Simulation summary

[DFT-r2SCAN] Sr2ScF7 [P21/c], neutral F vacancy, site 4e at 0.38 0.57 0.63, F-rich: defect formation energy without geometry optimisation = 6.67 eV, change in total magnetic moment = 1 μB
[DFT-r2SCAN] Mn6N [C2/m], (001) surface, ending in half a plane of N over 3 Mn: surface energy = 1.74 J/m2